Computed values

According to PET-OMAD-S (machine-learned potential), MoSi4TaTi2 [#25] has a bulk elastic modulus of 164 GPa.